First-principles data

A film, in (110) orientation, of Fe1 Ni1 (approx. thickness 10 Å, Al instead of the outermost Fe) was studied in DFT (PBE), where its density of electronic states g(E) within roughly 0.2 eV on either side of the Fermi level equals 0.691 states/eV per atom and its largest local magnetic moment (spin contribution) equals 2.529 μ_B.
Fe1 La1 Si1 (100) (P4/nmm, #129) (12.1 Å thick film) was studied in DFT (PBE) (remark: doubtful), where its density of electronic states g(E) within roughly 0.2 eV on either side of the Fermi level equals 1.183 states/eV per atom.